formula, symmetry, case, experimental value, method, remark, result
ScCu2InO4, P-3m1, -, -, WC, -, calculated E_g (direct) 1.190 eV
InGa5P3As3, P31m, "(10-10) face, 6.0 Å slab", -, r2SCAN, doubtful: it includes the strain energy of another functional's geometry, surface energy per unit area 0.68 J m⁻²
8H-zinc sulfide, -, "neutral vacant Zn site (site 3 of 4), simulation box of 48 atoms", -, PBE, "doubtful: the moment doesn't fit the electron count, so bands are partly filled on this k-mesh", total spin moment m_s of the cell 0.860 μ_B; largest atomic spin magnetic moment 0.167 μ_B
InGaNAs, P3m1, "(11-20) face, 3.7 Å slab", -, RPBE+D3, -, ionization energy 4.90 eV
TiSnSSe3, Pm, "nanosheet, layer count 2", -, r2SCAN+D3(BJ), -, "near-Fermi-level density of states (DOS, window half-width ≈ 0.2 eV) 0.181 states/eV per atom"
Hf2CN, P4/mmm, -, -, CHGNet 0.3.0 (machine-learned potential), -, Debye temperature Θ_D from the average sound velocity 351.1 K
CoNi, R-3m, "(11-20) surface, 7.3 Å film", -, MEAM (force field), -, surface energy per unit area 2.02 J m⁻²
Al2AsSb, P3m1, -, -, PET-MAD-S 1.6 (machine-learned potential), -, average volume per atom 26.2 Å³ per atom
Ca3SiGe5, R3, -, -, PET-OMat-S (machine-learned potential), -, average volume per atom 23.3 Å³ per atom
Fe4Co, R-3m, "(10-11) face, 4.2 Å slab", -, PBEsol, doubtful, mean nearest-neighbour (NN) spacing 2.076 Å; extent of the slab's atomic coordinates along the surface normal 2.735 Å; minimum nearest-neighbour distance 2.014 Å
Ta2NbC3, P-3m1, "(10-10) surface, 11.0 Å film", -, r2SCAN, -, work function φ 4.22 eV
Nb4C3N2, C2/m, -, -, RPBE, doubtful: it includes the strain energy of another functional's geometry, ΔH_f -0.44 eV/atom
Rb2SnBr3Cl3, Fmm2, -, -, r2SCAN+D3(BJ)-ATM, -, CBM effective mass 0.41 m_0
Ti5C2N3, C2/m, "substitutional B impurity at the N site (site 1 of 2), 16.7% B doping", -, LDA, -, "near-Fermi-level density of states (DOS, window half-width ≈ 0.4 eV) 0.310 states/eV per atom"
ordered Zr0.5Ti0.5Si2, F222, "substitutional Hf impurity at the Zr site, 25% Hf doping", -, PBE, -, cell length a 4.958 Å; b-axis length 8.496 Å; lattice constant c 8.795 Å; mean dopant-site bond length (CN = 10) 2.761 Å; lattice volume change on a per-atom basis -0.422 %
InGa3TeSe3, P3m1, "substitutional Sb impurity at the Se site (site 3 of 3), 1 out of 12", -, PBE+D3(BJ), "doubtful: the moment doesn't fit the electron count, so bands are partly filled on this k-mesh", total spin moment m_s of the cell 0.552 μ_B; largest atomic spin magnetic moment 0.038 μ_B
PbCdTe2, R-3m, "Br substituting for Te, 1 in 14", -, PBE, -, substitution energy E_sub -0.79 eV
potassium sodium niobate (KNaNb2O6), R3, -, "Na0.5K0.5NbO3 (alloy, Amm2): density = 4.46 g/cm³ (ceramic, hot pressed, 98.9% dense)", PBE, -, ρ 4.364 g/cm^3; mean nearest-neighbour (NN) spacing 2.046 Å; cell length a 5.683 Å; lattice constant c 14.03 Å; average distance from Na to its 6 nearest neighbors 2.689 Å; average distance from K to its 6 nearest neighbors 2.787 Å
NaScSTe, R3m, -, -, PBE, -, lowest Γ-point phonon frequency excluding acoustic modes (imaginary reported as negative) 111.5 cm-1
GeSi3, Amm2, "neutral Si interstitial, under +0.75% of biaxial strain in the (11-20) plane, 32-atom cell, Ge-rich", -, PBE, doubtful: it includes the strain energy of another functional's geometry, E_form 2.91 eV
VWN2, Imm2, "(100) surface, 7.1 Å film", -, PBE, -, work function φ 4.49 eV
ordered Hf0.8Ti0.2N, R-3m, "neutral vacant N site (site 2 of 3), 30-atom supercell, elemental reference states", -, MS2, doubtful: it includes the strain energy of another functional's geometry, E_form 3.46 eV
TiGaCl6, -, nanosheet, -, HSE06, -, calculated E_gap (HOMO-LUMO) 2.202 eV; largest atomic spin magnetic moment 0.902 μ_B
hcp nickel, P6_3/mmc, "(0001) face, 6.1 Å slab", -, PBE, -, mean nearest-neighbour (NN) spacing 2.471 Å; extent of the slab's atomic coordinates along the surface normal 4.027 Å; minimum nearest-neighbour distance 2.471 Å
cubic silicon diphosphide, -, "substitutional Ge impurity at the Si site, 1 out of 8", -, optB86b-vdW, doubtful: it includes the strain energy of another functional's geometry, substitution energy E_sub 0.71 eV
Fe2CoPd, P4/mmm, -, -, PBE, -, ΔH_f -0.05 eV/atom
PtAu, P4/mmm, -, -, RPBE, doubtful: it includes the strain energy of another functional's geometry, mixing energy relative to Pt and Au in the Fm-3m structure 105.6 meV per atom
SnSi5C4Ge2, P1, "neutral vacant Ge site (next to 4 Si), simulation box of 24 atoms", -, rev-vdW-DF2, -, "near-Fermi-level density of states (DOS, window half-width ≈ 0.4 eV) 0.135 states/eV per atom"
IrPdGe2, Pmc21, "(010) surface, 6.2 Å film", -, PBEsol, -, work function φ 4.46 eV
silver oxide (Ag2O), -, "(111)-cut slab, ca. 8 Å thick", -, HSE06@PBE, -, CBM depth below vacuum 4.45 eV
ZrTiSiGe, P2_1/m, "(010) face, 5.6 Å slab", -, PBE, -, work function φ 3.59 eV
ordered GeS0.5Te0.5, Cm, "(010) face, 6.0 Å slab", -, PBE, -, mean nearest-neighbour (NN) spacing 2.508 Å; extent of the slab's atomic coordinates along the surface normal 4.192 Å; minimum nearest-neighbour distance 2.225 Å